First-principles data

AlN (aluminium nitride), point defect Ag_Al, charge -1, spin 1/2, about C3v symmetry, nucleus: N with 4 Al at 1.91 Å, 5.19 Å from the atom with the most spin; DD-PBE0 on HSE06 geometries; ¹⁴N isotropic hyperfine coupling constant 6.29 MHz; ¹⁴N anisotropic hyperfine constant b (A∥ = a + 2b) 1.39 MHz; e²Qq/h (¹⁴N) 0.19 MHz; site spin magnetisation (Voronoi-cell integration) 0.027 electrons